Within r2SCAN+rVV10, nickel-doped HfO₂ in the polar Pca2_1 phase, Ni on 3.12% of cation sites with compensating V_O on 1.56% of O sites (zero pressure, one Hf₃₁NiO₆₃ SQS) is found to have an effective coordination number of Ni of 4.8, a mean bond length of Ni of 2.037 Å, an effective coordination number of Hf of 6.7, a mean bond length of Hf of 2.127 Å, an effective coordination number of O of 3.4 and a mean bond length of O of 2.124 Å.